Computed values

Compound, Symmetry, System, Method, Remark, Result
"otherwise H-covered Si0.5Ge0.5(001)-2×1, strained to the lattice of Si (−2.0%)", -, "reaction SiHCl3(g) → SiHCl2* + Cl* (dissociative adsorption) at the two atoms of one dimer (bare Si and bare Si), 2.36 nm² cell", transition-state theory on rev-vdW-DF2//r2SCAN+rVV10, r2SCAN+rVV10 missed its lab check on barriers; one random arrangement of the alloy, "log10 k (s⁻¹) for barrier crossing from the adsorbed state, 800 °C 10.5; log10 k (s⁻¹) for barrier crossing from the adsorbed state, 1000 °C 10.7"
titanium(IV) carbide (TiC), "Fm-3m, No. 225", "Ag diffusion by exchange with a vacancy, on Ti's site, paired with a vacancy of Ti, rich limits set by the pure elements or spontaneous vacancies, ignoring other compounds", optB86b-vdW on r2SCAN geometries, the same calculation in r2SCAN missed its lab check; a lower path may be missing; diffusion in real samples may be far faster, "E_a for diffusion, equilibrium c_v, Ti-rich 8.87 eV; E_a for diffusion, equilibrium c_v, C-rich 8.01 eV"
a-HfO₂ with a surface OH coverage of 6.7 per nm², -, "reaction HfCl4 → HfCl3* + Cl* at a full inhibitor layer of (dimethylamino)trimethylsilane (bound by SiMe3(NMe2) + H* → SiC3H9* + C2H7N; 2.5 per nm²), less one molecule per cell,, 1.19 nm² cell", r2SCAN+rVV10, an unconfirmed saddle; one patch of a glass that a learned potential made, d_short(Hf-O) of the reacting pairs at the TS 2.10 Å; longer of the two Hf-O distances involved in the reaction at the transition state 3.30 Å; d_short(Cl-Hf) of the reacting pairs at the TS 2.42 Å; longer of the two Cl-Hf distances involved in the reaction at the transition state 3.09 Å
an isolated pair of neutral Li and Rh atoms, -, "lowest electronic state found, spin-unrestricted", scalar-relativistic r2SCAN, -, twice the total spin projection (2S_z) at 0.8 Å 0.00; twice the total spin projection (2S_z) at 0.9 Å 0.00; twice the total spin projection (2S_z) at 1 Å 0.00; twice the total spin projection (2S_z) at 1.1 Å 0.00; twice the total spin projection (2S_z) at 1.2 Å 0.00; twice the total spin projection (2S_z) at 1.3 Å 0.00